Computed values

GGA-PBEsol gives Ti<sub>2</sub>Ca<sub>4</sub>SiGeO<sub>12</sub> in I4/mmm, No. 139 (remark: doubtful) a hole mass (harmonic mean over directions) of 1.061 m_e.
rev-vdW-DF2 gives BN (boron nitride) in P-6m2, No. 187 a formation energy of -1.4 eV per atom. When BN (hexagonal, P63/mmc) is measured, the formation enthalpy is -60.2 kcal/mol (298 K, fluorine combustion calorimetry).
GGA-PBE gives a (110) surface slab of PdScSb (approximately 9 Å thick, indexed in the unit cell of the ordered structure) an ionization potential of 3.8 eV.
GGA-PBEsol predicts that a V<sub>Zn</sub><sup>0</sup> center (site 4 of 6) in Zn<sub>2</sub>SSe in P3m1, No. 156 (48-atom cell, chemical potentials of the pure elements) (remark: doubtful) has a formation energy of 3.5 eV.
SevenNet-0 (machine-learned potential) predicts that a N<sub>C</sub> center (site 2 of 5) in 15R-silicon carbide in R3m, No. 160 (site fraction 1/20) has a substitution energy of -1.5 eV.
PET-OMat-S (machine-learned potential) gives a La<sub>Ba</sub> center in SnTiSrBaO<sub>6</sub> in F-43m, No. 216 (site fraction 1/4) a substitution energy of -1.7 eV.
GGA-PBE gives a neutral F vacancy in α-AlF3 in R-3c (32-atom cell, Al-rich) a formation energy of 2.0 eV.
r²SCAN gives the (110) surface of rock-salt ZnO in Fm-3m (6.0 Å film) an electron affinity of 4.9 eV. Measurements on ZnO (wurtzite, P63mc) find an electron affinity of 4.57 eV (298 K).